| Crystal | System | Method | Zero-point energy correction to the activation barrier from the adsorbed state [eV] | ΔZPE (separated reactants → transition state) [eV] | ΔZPE of adsorption prior to reaction [eV] |
|---|---|---|---|---|---|
| clean α-quartz SiO<sub>2</sub>(0001) with its dangling bonds closed by Si-O-Si linkages | reaction AlMe3 → AlMe2* + Me* (dissociative adsorption), slab area 1.44 nm² per cell | r²SCAN+rVV10 | 0.05 | 0.13 | 0.07 |